compound  space group  expt.  functional  heat of formation [eV per atom]
SnBaS₂  P2₁/c, #14  -  HSE06+D3  -1.4
skippenite (Bi₂TeSe₂)  -  formation enthalpy = -128 kJ/mol  r2SCAN+rVV10  -0.3
PuNaO₃  Pnma, #62  -  DFT-r2SCAN  -2.7
Sn₇MoMg₈Sb₁₆  P4̄, #81  -  r2SCAN+rVV10  -0.1
Ti₄Au₂N₃  R3̄m, #166  -  DFT-r2SCAN  -1.4
Hf₂Sc₆C₇  Fm3̄m, #225  -  DFT-r2SCAN  -0.6
Li4NH  I41/a  -  DFT-r2SCAN  -0.5
Sn₂HgLaP₂  P3̄m1, #164  -  DFT-r2SCAN  -0.5
AuLaO₂  R3̄m, #166  -  DFT-r2SCAN  -2.4
Bi₂BaO₄  C2/c, #15  -  r2SCAN+U  -1.9
In₂Zr₂Si₃Te  Pmmm, #47  -  r2SCAN+rVV10  -0.6
Th₁₆CoNi₁₄CuN₃₂  I4/m, #87  -  DFT-r2SCAN  -1.1
KBaSrLaTi4O12  Pmm2  -  DFT-HSE06  -3.2
Pb17BiTi6O36  Cm  -  r2SCAN+rVV10  -1.8
Al₂InAs₃  Cmc2₁, #36  -  DFT-r2SCAN  -0.5
ZrGd₂O₅  Cmcm, #63  -  r2SCAN+rVV10  -3.8
Al₁₂Ru₄Y₃  P6₃/mmc, #194  -  DFT-r2SCAN  -0.7
NiAs-type aluminium arsenide  -  AlAs (F-43m): formation enthalpy = -0.585 eV/atom  DFT-r2SCAN  -0.3
V₃CoMg₄P₁₆O₄₈  P1̄, #2  -  r2SCAN+U  -2.5
Y₂Cu₂O₃HSeS  P3̄m1, #164  -  r2SCAN+D4  -2.1
PdNbTa₆Se  P4/nmm, #129  -  rev-vdW-DF2  -0.3
Mg5TeSe3S  P3m1  -  DFT-r2SCAN  -1.4
GeSi₁₁C₁₂  P3m1, #156  -  r2SCAN+rVV10  -0.3
TaTbC₂  R3̄m, #166  -  DFT-r2SCAN  -0.6